DFT results

Task: estimate the Stillinger-Weber (force field) result for Cd₅ZnS₃Se₃ (P3m1, No. 156).
Answer: elastic constant C44 33.46 GPa, Poisson's ratio (Hill average) 0.254, longitudinal speed of sound in a polycrystal 4.568 km/s, transverse speed of sound in a polycrystal 2.625 km/s and elastic Debye temperature 295.6 K

Task: estimate the DFT-PBEsol result for MnFe₂MgN (P4/mmm, No. 123) (-1% (001) biaxial strain).
Answer: net magnetic moment 0.77 μB/atom

Q: What does HSE06+D3(BJ) give for C₆H₁₀INO₂ (P1̄, No. 2) (pressure: 8 GPa)?
A: The calculated smallest direct gap is 5.038 eV and the hole mass (harmonic mean over directions) is 1.758 m_e.

Q: What does HISS give for Fe7InN2 (Fm-3m) (-0.75% biaxial strain in the (001) plane)?
A: The largest spin moment on one atom is 3.082 μB.

Task: estimate the HSE06+D3 result for carbon diselenide (P4₂/mnm, No. 136) (pressure: 4 GPa) (remark: doubtful).
Answer: hole mass (harmonic mean over directions) 0.489 m_e

Task: estimate the DFT-PBEsol result for Ba₃CoC₄ (C2/m, No. 12).
Answer: elastic Debye temperature 224.6 K

Q: What does DFT-HSE06 give for Ge₂SnCl₇F (Cm, No. 8) (remark: doubtful: it includes the strain energy of another functional's geometry)?
A: The formation energy is -1.01 eV/atom.

Task: estimate the DFT-r2SCAN result for YScTe₄ (C2/c, No. 15).
Answer: density of states within about 0.4 eV of the Fermi level 0.294 states/eV per atom

Q: What does DFT-HSE06 give for Sr₂CaMgCl₈ (Cmmm, No. 65)?
A: The lattice constant a is 9.141 Å, the lattice constant b is 9.177 Å, the lattice constant c is 8.398 Å, the density is 2.466 g/cm³, the mean distance to the nearest neighbour is 2.641 Å and the shortest distance from Cl to its first shell of neighbours is 2.533 Å.

Q: What does DFT-r2SCAN give for MgBi2O6 (P42/mnm) (-1% biaxial strain in the (001) plane)?
A: The volume is 12.6 Å³/atom.

Task: estimate the LDA (VWN) result for AmNTe (P4/nmm).
Answer: density of states within about 0.2 eV of the Fermi level 0.943 states/eV per atom, spin polarisation near the Fermi level 35.28 % and largest spin moment on one atom 5.146 μB

Q: What does r²SCAN-L give for Lu₆O₆SeS₂ (P3̄1m, No. 162)?
A: The formation energy is -3.32 eV/atom.

Task: estimate the DFT (LDA) result for CaPb₃ (Pm3̄m, No. 221).
Answer: formation energy -0.41 eV/atom

Task: estimate the PBE0 result for BaSr₃O₃ (Imm2, No. 44) (+1% biaxial strain in (001), no Poisson relaxation).
Answer: calculated smallest direct gap 1.175 eV

Task: estimate the TM result for CoAg (P3m1, No. 156).
Answer: density of states within about 0.2 eV of the Fermi level 0.550 states/eV per atom, mean Fermi velocity 4.905 10⁵ m/s, spin polarisation near the Fermi level -47.64 % and largest spin moment on one atom 1.779 μB

Task: estimate the DFT (LDA) result for wurtzite InSb (P63mc) (remark: doubtful: it includes the strain energy of another functional's geometry).
Answer: energy relative to the C2/m structure -148.8 meV/atom